Computed values

tetragonal MgCoAl5 (space group P4/mmm) by DFT-r2SCAN -> plasma frequency 4.80 eV, root-mean-square Fermi velocity 6.22 ×10⁵ m/s, product of resistivity and mean free path 14.8 ×10⁻¹⁶ Ω m², minimum unscreened plasma frequency 4.70 eV, ωp,max 4.84 eV, ρλ product along the best axis 14.0 ×10⁻¹⁶ Ω m²
hexagonal PrRhIn (space group P-62m) by DFT-r2SCAN -> plasma frequency 3.33 eV, root-mean-square Fermi velocity 3.65 ×10⁵ m/s, product of resistivity and mean free path 17.6 ×10⁻¹⁶ Ω m², minimum unscreened plasma frequency 2.81 eV, ωp,max 4.18 eV, ρλ product along the best axis 11.4 ×10⁻¹⁶ Ω m²